We ran r2SCAN meta-GGA on the (110) face of cubic Mg$_3$MnNi$_2$ in Fd$\bar{3}$m (a half layer of Ni termination above 2 Mg) and found that its work function is 3.80 eV.

We ran r2SCAN meta-GGA on the (110) face of tetragonal Mg$_2$B$_{25}$ in P$\bar{4}$n2 (0.5 B (out of MgB$_2$) termination above 2 B) and found that its work function is 4.75 eV.

When the (110) surface of C15 LaPt2 in Fd-3m (ending in Pt over LaPt) is calculated with r2SCAN meta-GGA, the work function is 4.09 eV.

We ran r2SCAN meta-GGA on the (101) face of orthorhombic PrPtAl in Pnma (Pr termination above Pt) and found that its work function is 2.67 eV.

We ran r2SCAN meta-GGA on the (10$\bar{1}$0) face of hexagonal NdCuIn in P$\bar{6}$2m (Nd termination above Cu) and found that its work function is 2.99 eV.

We ran r2SCAN meta-GGA on the (100) LaRhIrGe₂ surface in P4/nmm, no. 129 (top layer LaRhIrGe₂, then LaRhIrGe₂) and found that its work function is 3.93 eV.

We ran r2SCAN meta-GGA on the (311) NdNi₄Cd surface in F-43m, no. 216 (top layer a half layer of Ni, then Nd) and found that its work function is 3.43 eV.

We ran r2SCAN meta-GGA on the (101) surface of Zn2SnSiP4 in I-4 (ending in Zn over P) and found that its work function is 5.06 eV.

We ran r2SCAN meta-GGA on the (10-1) surface of Sc5Se6 in C2/m (ending in Sc5Se6 over Sc5Se6) and found that its work function is 3.36 eV.

When the (100) face of tetragonal V$_4$MoFe in P4/mmm (V$_2$Mo termination above V$_2$Fe) is calculated with r2SCAN meta-GGA, the work function is 3.70 eV.

When the (110) face of tetragonal Y$_3$ScAg$_4$ in P4/mmm (Y$_3$ScAg$_4$ termination above Y$_3$ScAg$_4$) is calculated with r2SCAN meta-GGA, the work function is 3.38 eV.

When the (010) face of monoclinic FeSiB in C2/m (FeSiB termination above FeSiB) is calculated with r2SCAN meta-GGA, the work function is 4.83 eV.

When the (0001) face of hexagonal Zr$_3$RhPd$_2$Al$_3$ in P$\bar{6}$2m (Pd$_2$Al$_3$ termination above Zr$_3$Rh) is calculated with r2SCAN meta-GGA, the work function is 4.28 eV.

We ran r2SCAN meta-GGA on the (100) face of cubic ScCu$_2$Al in Fm$\bar{3}$m (a half layer of Cu termination above ScAl) and found that its work function is 4.16 eV.

We ran r2SCAN meta-GGA on the (001) face of monoclinic Ti$_6$CO$_3$N$_2$ in C2/m (a half layer of N termination above Ti, O, Ti and N) and found that its work function is 3.66 eV.

We ran r2SCAN meta-GGA on the (100) face of tetragonal W$_2$FeB$_2$ in P4/mbm (Fe termination above B) and found that its work function is 4.24 eV.

When the (100) face of monoclinic Ca$_6$Cu$_2$Sn$_7$ in C2/m (Ca termination above Sn) is calculated with r2SCAN meta-GGA, the work function is 3.52 eV.

When the (101) face of tetragonal CaY$_4$Ag$_5$ in P4/mmm (YAg termination above YAg and CaAg) is calculated with r2SCAN meta-GGA, the work function is 3.41 eV.

When the (100) surface of VH2 in I4/mmm (ending in half a plane of VH2 over VH2) is calculated with r2SCAN meta-GGA, the work function is 3.76 eV.

When the (001) face of tetragonal Li$_2$Sr$_3$ in P4$_2$/mnm (a half layer of Sr termination above Li) is calculated with r2SCAN meta-GGA, the work function is 2.72 eV.

When the (011) face of orthorhombic La$_3$Pd$_5$Si in Imma (LaPd$_2$ termination above LaSi) is calculated with r2SCAN meta-GGA, the work function is 3.06 eV.

When the (100) face of tetragonal Pt$_5$ZnP in P4/mmm (Pt$_2$Zn termination above Pt$_3$P) is calculated with r2SCAN meta-GGA, the work function is 4.89 eV.

We ran r2SCAN meta-GGA on the (010) face of orthorhombic Ta$_4$Mn$_3$Fe in Pmmm (Ta$_2$MnFe termination above Ta$_2$Mn$_2$) and found that its work function is 4.69 eV.

When the (101) face of tetragonal La$_2$Ti$_3$VO$_{10}$ in I$\bar{4}$m2 (O termination above La, O and VO) is calculated with r2SCAN meta-GGA, the work function is 2.69 eV.